r2SCAN+rVV10 predicts that Y<sub>2</sub>AgBi<sub>4</sub> [P-4m2, No. 115] has a number of electrons in occupied 4d states per Y atom of 2.1, a normalized first moment of the occupied Y 4d projected density of states about E<sub>F</sub> of -2.17 eV, a number of electrons in occupied 4d states per Ag atom of 9.8, a normalized first moment of the occupied Ag 4d projected density of states about E<sub>F</sub> of -5.38 eV, a number of electrons in occupied 6s states per Bi atom of 1.7 and a normalized first moment of the occupied Bi 6s projected density of states about E<sub>F</sub> of -10.90 eV.

r2SCAN meta-GGA predicts that ZnTiSb2O6 [Pm] has a number of electrons in occupied 3d states per Zn atom of 9.9, a centre of gravity of the occupied Zn 3d states with respect to the top of the valence band of -4.66 eV, a number of electrons in occupied 3d states per Ti atom of 2.0, a centre of gravity of the occupied Ti 3d states with respect to the top of the valence band of -3.56 eV, a number of electrons in occupied 5s states per Sb atom of 1.6 and a centre of gravity of the occupied Sb 5s states with respect to the top of the valence band of -5.83 eV.

r2SCAN meta-GGA gives Y<sub>2</sub>CoGa [Amm2, No. 38] a number of electrons in occupied 4d states per Y atom of 2.1, a normalized first moment of the occupied Y 4d projected density of states about E<sub>F</sub> of -1.59 eV, a number of electrons in occupied 3d states per Co atom of 7.8, a normalized first moment of the occupied Co 3d projected density of states about E<sub>F</sub> of -1.96 eV, a number of electrons in occupied 4s states per Ga atom of 1.2 and a normalized first moment of the occupied Ga 4s projected density of states about E<sub>F</sub> of -6.50 eV.

r2SCAN meta-GGA predicts that Y<sub>4</sub>Ni<sub>3</sub>Ag [Pmm2, No. 25] has a number of electrons in occupied 4d states per Y atom of 2.1, a normalized first moment of the occupied Y 4d projected density of states about E<sub>F</sub> of -1.84 eV, a number of electrons in occupied 3d states per Ni atom of 8.9, a normalized first moment of the occupied Ni 3d projected density of states about E<sub>F</sub> of -1.69 eV, a number of electrons in occupied 4d states per Ag atom of 9.7 and a normalized first moment of the occupied Ag 4d projected density of states about E<sub>F</sub> of -5.73 eV.

r2SCAN meta-GGA gives InSn<sub>3</sub> [P2<sub>1</sub>/m, No. 11] a number of electrons in occupied 5p states per Sn atom of 2.4 and a normalized first moment of the occupied Sn 5p projected density of states about E<sub>F</sub> of -3.19 eV.

r2SCAN meta-GGA predicts that Ca<sub>2</sub>Pd<sub>3</sub>PtAs<sub>4</sub> [P-4m2, No. 115] has a number of electrons in occupied 4d states per Pd atom of 9.2, a normalized first moment of the occupied Pd 4d projected density of states about E<sub>F</sub> of -3.62 eV, a number of electrons in occupied 5d states per Pt atom of 9.0, a normalized first moment of the occupied Pt 5d projected density of states about E<sub>F</sub> of -3.52 eV, a number of electrons in occupied 4s states per As atom of 1.7 and a normalized first moment of the occupied As 4s projected density of states about E<sub>F</sub> of -11.46 eV.

r2SCAN+rVV10 gives Ba<sub>4</sub>Te<sub>3</sub>Br<sub>2</sub> [C2/m, No. 12] a number of electrons in occupied 5p states per Ba atom of 6.0, a centre of gravity of the occupied Ba 5p states with respect to the top of the valence band of -12.49 eV, a number of electrons in occupied 5s states per Te atom of 1.9, a centre of gravity of the occupied Te 5s states with respect to the top of the valence band of -8.98 eV, a number of electrons in occupied 5p states per Te atom of 5.4 and a centre of gravity of the occupied Te 5p states with respect to the top of the valence band of -0.63 eV.

r2SCAN meta-GGA gives Ba<sub>2</sub>ZrSnO<sub>6</sub> [Fm-3m, No. 225] a number of electrons in occupied 5p states per Sn atom of 0.9, a centre of gravity of the occupied Sn 5p states with respect to the top of the valence band of -3.62 eV, a number of electrons in occupied 2p states per O atom of 5.1 and a centre of gravity of the occupied O 2p states with respect to the top of the valence band of -1.67 eV.

r2SCAN meta-GGA predicts that IrPdSn<sub>4</sub> [P4/mmm, No. 123] has a number of electrons in occupied 5d states per Ir atom of 8.2, a normalized first moment of the occupied Ir 5d projected density of states about E<sub>F</sub> of -2.98 eV, a number of electrons in occupied 4d states per Pd atom of 9.3, a normalized first moment of the occupied Pd 4d projected density of states about E<sub>F</sub> of -3.94 eV, a number of electrons in occupied 5s states per Sn atom of 1.4 and a normalized first moment of the occupied Sn 5s projected density of states about E<sub>F</sub> of -7.75 eV.

r2SCAN+rVV10 gives C6H14N4O8S2 [Cc] a number of electrons in occupied 2p states per N atom of 4.0, a centre of gravity of the occupied N 2p states with respect to the top of the valence band of -7.57 eV, a number of electrons in occupied 3p states per S atom of 1.3 and a centre of gravity of the occupied S 3p states with respect to the top of the valence band of -6.96 eV.

r2SCAN meta-GGA gives ordered Hf<sub>1.5</sub>Ti<sub>0.5</sub>N [Amm2, No. 38] a number of electrons in occupied 5d states per Hf atom of 2.8, a normalized first moment of the occupied Hf 5d projected density of states about E<sub>F</sub> of -2.42 eV, a number of electrons in occupied 3d states per Ti atom of 2.7, a normalized first moment of the occupied Ti 3d projected density of states about E<sub>F</sub> of -2.00 eV, a number of electrons in occupied 2p states per N atom of 4.1 and a normalized first moment of the occupied N 2p projected density of states about E<sub>F</sub> of -5.33 eV.

r2SCAN meta-GGA predicts that lanthanum platinum borocarbide (LaPt<sub>2</sub>B<sub>2</sub>C) [I4/mmm, No. 139] has a number of electrons in occupied 2p states per B atom of 2.4, a normalized first moment of the occupied B 2p projected density of states about E<sub>F</sub> of -5.53 eV, a number of electrons in occupied 2p states per C atom of 3.3 and a normalized first moment of the occupied C 2p projected density of states about E<sub>F</sub> of -4.54 eV.

r2SCAN meta-GGA gives YAgAl<sub>4</sub>Ge<sub>2</sub> [R-3m, No. 166] a number of electrons in occupied 4s states per Ge atom of 1.3, a normalized first moment of the occupied Ge 4s projected density of states about E<sub>F</sub> of -9.53 eV, a number of electrons in occupied 4p states per Ge atom of 3.2 and a normalized first moment of the occupied Ge 4p projected density of states about E<sub>F</sub> of -3.51 eV.

r2SCAN meta-GGA gives Cr<sub>4</sub>Rh<sub>7</sub>Pt [P-1, No. 2] a number of electrons in occupied 3d states per Cr atom of 4.9, a normalized first moment of the occupied Cr 3d projected density of states about E<sub>F</sub> of -2.06 eV, a number of electrons in occupied 4d states per Rh atom of 8.2, a normalized first moment of the occupied Rh 4d projected density of states about E<sub>F</sub> of -2.91 eV, a number of electrons in occupied 5d states per Pt atom of 8.9 and a normalized first moment of the occupied Pt 5d projected density of states about E<sub>F</sub> of -3.95 eV.

r2SCAN+U predicts that RbPaVO4 [Imma] has a number of electrons in occupied 3d states per V atom of 3.4, a centre of gravity of the occupied V 3d states with respect to the top of the valence band of -0.98 eV, a number of electrons in occupied 2p states per O atom of 4.8 and a centre of gravity of the occupied O 2p states with respect to the top of the valence band of -4.01 eV.

r2SCAN+rVV10 gives C<sub>7</sub>H<sub>7</sub>BrN<sub>2</sub>O [P-1, No. 2] a number of electrons in occupied 2p states per N atom of 3.2, a centre of gravity of the occupied N 2p states with respect to the top of the valence band of -6.32 eV, a number of electrons in occupied 4p states per Br atom of 5.7 and a centre of gravity of the occupied Br 4p states with respect to the top of the valence band of -0.30 eV.

r2SCAN+U+rVV10 predicts that FeRu<sub>2</sub>(CO)<sub>6</sub>Cl<sub>6</sub>·3H<sub>2</sub>O [P-1, No. 2] has a number of electrons in occupied 3d states per Fe atom of 6.2, a centre of gravity of the occupied Fe 3d states with respect to the top of the valence band of -3.21 eV, a number of electrons in occupied 4d states per Ru atom of 6.8, a centre of gravity of the occupied Ru 4d states with respect to the top of the valence band of -3.78 eV, a number of electrons in occupied 1s states per H atom of 0.4 and a centre of gravity of the occupied H 1s states with respect to the top of the valence band of -8.14 eV.

r2SCAN+U predicts that FeVAsO<sub>6</sub> [P4<sub>2</sub>nm, No. 102] has a number of electrons in occupied 3d states per Fe atom of 5.6, a centre of gravity of the occupied Fe 3d states with respect to the top of the valence band of -5.93 eV, a number of electrons in occupied 3d states per V atom of 2.9, a centre of gravity of the occupied V 3d states with respect to the top of the valence band of -2.93 eV, a number of electrons in occupied 4s states per As atom of 0.6 and a centre of gravity of the occupied As 4s states with respect to the top of the valence band of -10.14 eV.

r2SCAN meta-GGA predicts that NdScSi [I4/mmm, No. 139] has a number of electrons in occupied 5d states per Nd atom of 2.2, a normalized first moment of the occupied Nd 5d projected density of states about E<sub>F</sub> of -1.60 eV, a number of electrons in occupied 3d states per Sc atom of 1.8, a normalized first moment of the occupied Sc 3d projected density of states about E<sub>F</sub> of -1.50 eV, a number of electrons in occupied 3p states per Si atom of 3.3 and a normalized first moment of the occupied Si 3p projected density of states about E<sub>F</sub> of -2.00 eV.

r2SCAN meta-GGA predicts that Ag<sub>5</sub>Ga<sub>7</sub> [C2/m, No. 12] has a number of electrons in occupied 4d states per Ag atom of 9.8, a normalized first moment of the occupied Ag 4d projected density of states about E<sub>F</sub> of -5.19 eV, a number of electrons in occupied 4s states per Ga atom of 1.2, a normalized first moment of the occupied Ga 4s projected density of states about E<sub>F</sub> of -5.99 eV, a number of electrons in occupied 4p states per Ga atom of 2.1 and a normalized first moment of the occupied Ga 4p projected density of states about E<sub>F</sub> of -3.92 eV.

r2SCAN+rVV10 gives ordered Cd<sub>0.5</sub>Zn<sub>0.5</sub>Se [P-4m2, No. 115] a number of electrons in occupied 4d states per Cd atom of 10, a centre of gravity of the occupied Cd 4d states with respect to the top of the valence band of -7.97 eV, a number of electrons in occupied 3d states per Zn atom of 10, a centre of gravity of the occupied Zn 3d states with respect to the top of the valence band of -6.39 eV, a number of electrons in occupied 4p states per Se atom of 5.2 and a centre of gravity of the occupied Se 4p states with respect to the top of the valence band of -2.30 eV.

r2SCAN+rVV10 predicts that Ca<sub>4</sub>Sb<sub>2</sub>Te [I-42d, No. 122] has a number of electrons in occupied 5s states per Sb atom of 1.8, a centre of gravity of the occupied Sb 5s states with respect to the top of the valence band of -8.43 eV, a number of electrons in occupied 5p states per Sb atom of 5.0, a centre of gravity of the occupied Sb 5p states with respect to the top of the valence band of -1.45 eV, a number of electrons in occupied 5s states per Te atom of 1.9 and a centre of gravity of the occupied Te 5s states with respect to the top of the valence band of -11.28 eV.

r2SCAN+rVV10 gives LaSnBr<sub>5</sub> [P2<sub>1</sub>/m, No. 11] a number of electrons in occupied 4p states per Br atom of 5.3 and a centre of gravity of the occupied Br 4p states with respect to the top of the valence band of -1.83 eV.

r2SCAN meta-GGA predicts that Y<sub>2</sub>Ru<sub>2</sub>In<sub>3</sub> [C2/m, No. 12] has a number of electrons in occupied 5p states per In atom of 2.1 and a normalized first moment of the occupied In 5p projected density of states about E<sub>F</sub> of -2.81 eV.

r2SCAN meta-GGA gives La<sub>2</sub>Pd<sub>4</sub>GaGe<sub>3</sub> [P-4m2, No. 115] a number of electrons in occupied 5d states per La atom of 2.1, a normalized first moment of the occupied La 5d projected density of states about E<sub>F</sub> of -2.43 eV, a number of electrons in occupied 4f states per La atom of 0.2, a normalized first moment of the occupied La 4f projected density of states about E<sub>F</sub> of -1.96 eV, a number of electrons in occupied 4d states per Pd atom of 9.2 and a normalized first moment of the occupied Pd 4d projected density of states about E<sub>F</sub> of -3.58 eV.

r2SCAN meta-GGA gives NdAuPb [P6<sub>3</sub>/mmc, No. 194] a number of electrons in occupied 6p states per Pb atom of 3.1 and a normalized first moment of the occupied Pb 6p projected density of states about E<sub>F</sub> of -2.51 eV.

r2SCAN meta-GGA gives Zr<sub>3</sub>NiRh<sub>2</sub>Al<sub>3</sub> [P-62m, No. 189] a number of electrons in occupied 4d states per Zr atom of 3.0, a normalized first moment of the occupied Zr 4d projected density of states about E<sub>F</sub> of -2.49 eV, a number of electrons in occupied 3d states per Ni atom of 8.9, a normalized first moment of the occupied Ni 3d projected density of states about E<sub>F</sub> of -2.27 eV, a number of electrons in occupied 4d states per Rh atom of 8.3 and a normalized first moment of the occupied Rh 4d projected density of states about E<sub>F</sub> of -3.11 eV.

r2SCAN+rVV10 gives Ti<sub>2</sub>SbS<sub>6</sub> [C2/m, No. 12] a number of electrons in occupied 3d states per Ti atom of 2.6, a normalized first moment of the occupied Ti 3d projected density of states about E<sub>F</sub> of -3.27 eV, a number of electrons in occupied 5s states per Sb atom of 1.6, a normalized first moment of the occupied Sb 5s projected density of states about E<sub>F</sub> of -10.06 eV, a number of electrons in occupied 5p states per Sb atom of 2.4 and a number of electrons in occupied 3p states per S atom of 4.5.

r2SCAN+rVV10 gives Cu<sub>2</sub>SnTe<sub>3</sub> [Imm2, No. 44] a number of electrons in occupied 3d states per Cu atom of 9.8, a normalized first moment of the occupied Cu 3d projected density of states about E<sub>F</sub> of -2.69 eV, a number of electrons in occupied 5s states per Sn atom of 1.5, a normalized first moment of the occupied Sn 5s projected density of states about E<sub>F</sub> of -8.41 eV, a number of electrons in occupied 5p states per Sn atom of 2.2 and a number of electrons in occupied 5s states per Te atom of 1.8.

r2SCAN+rVV10 predicts that C<sub>16</sub>H<sub>12</sub>O<sub>5</sub>Zn [P2/c, No. 13] has a number of electrons in occupied 2p states per O atom of 4.8 and a centre of gravity of the occupied O 2p states with respect to the top of the valence band of -4.22 eV.

r2SCAN meta-GGA gives Ca<sub>4</sub>RhZn<sub>3</sub> [Pmm2, No. 25] a number of electrons in occupied 4d states per Rh atom of 9.1, a normalized first moment of the occupied Rh 4d projected density of states about E<sub>F</sub> of -1.82 eV, a number of electrons in occupied 3d states per Zn atom of 10 and a normalized first moment of the occupied Zn 3d projected density of states about E<sub>F</sub> of -7.34 eV.

r2SCAN meta-GGA gives Ca<sub>3</sub>PtSn<sub>3</sub>Ge<sub>2</sub> [P-62m, No. 189] a number of electrons in occupied 5d states per Pt atom of 9.1, a normalized first moment of the occupied Pt 5d projected density of states about E<sub>F</sub> of -3.81 eV, a number of electrons in occupied 5s states per Sn atom of 1.5, a normalized first moment of the occupied Sn 5s projected density of states about E<sub>F</sub> of -7.64 eV, a number of electrons in occupied 5p states per Sn atom of 2.9 and a normalized first moment of the occupied Sn 5p projected density of states about E<sub>F</sub> of -3.54 eV.